According to r2SCAN, BiMn2 [P4/nmm, tetragonal] (remark: not the ground state; doubtful: two programs disagree under PBEsol) has a formation enthalpy of 0.06 eV per atom.
At the revPBE0 level, HgSTe3Zn3 [P3m1, trigonal] ((10-10) biaxial strain, ε = +0.8%) shows a calculated lowest direct band-gap energy E_dir of 1.180 eV, an energy difference ΔE with respect to the unstrained lattice of 1.011 meV atom⁻¹ and a mean in-plane stress σ∥ (positive = tensile) of 0.703 GPa.